Computed values

crystal  system  functional  remark  a_iso(¹⁷O) [MHz]  ¹⁷O dipolar hyperfine coupling T (A∥ = a_iso + 2T) [MHz]  electric quadrupole interaction constant eQV_zz/h of O-17 [MHz]  local spin population from Voronoi analysis [electrons]
low quartz (silicon(IV) oxide)  lithium interstitial, charge 0, spin 1/2, about C1 symmetry, nucleus: O with 2 Si at 1.62 to 1.71 Å, 1.71 Å from the atom with the most spin  DD-PBE0 on HSE06 geometries  this charge is never the stable one; its structure isn't quite that of the measured centre  -118  -23.3  -4.06  0.146